Computed values

Task: estimate the r2SCAN+rVV10 result for an isolated Co adatom on one pseudomorphic Co layer grown on Cu(100) (remark: this method missed its lab check on metal adatoms; the added element's arrangement is assumed).
Answer: adsorption energy relative to the free atom (negative = bound) -4.282 eV

Task: estimate the RPBE result for a single Ir adatom on one layer of pseudomorphic Ir on Ru(0001) (remark: the same calculation in r2SCAN+rVV10 missed its lab check on metal adatoms; the added element's arrangement is assumed).
Answer: adsorption energy relative to the free atom (negative = bound) -4.725 eV